Calculations on the neutral Sc vacancy (next to 2 S and 4 Se) in Sc<sub>5</sub>Se<sub>4</sub>S in I4/m (30-atom supercell, referenced to the pure elements) with r²SCAN yield an E<sub>form</sub> of 0.79 eV. With r²SCAN, we obtain for a neutral Cu vacancy in YCu4Ga8 in C2/m (26-atom cell, from the pure elements) an E<sub>form</sub> of 0.17 eV. With r²SCAN, we obtain for a neutral Sn vacancy (site 2 of 2) in MoPd12Sn3 in P4/mmm (32-atom cell, from the pure elements) an E<sub>form</sub> of 2.67 eV. With GGA-PBEsol, we obtain for a neutral Mg-on-Al antisite defect (4-fold site) in BaMgAl<sub>2</sub>Si in Imm2 (25-atom supercell, referenced to the pure elements) an E<sub>form</sub> of -0.03 eV.